First-principles data

Formula  Space group  Case  Functional  Result
GaAg₂  P6̄2m  under 6 GPa  GGA-PBEsol  ΔV/V -4.731 %
GaAl3N4  Cm  -1.5% biaxial strain in the (001) plane  GGA-PBEsol  harmonic average of the effective mass of holes over crystal directions 0.664 m_e; total energy per atom referenced to zero strain 6.035 meV/atom; direction-averaged in-plane stress σip (positive for tension) -6.023 GPa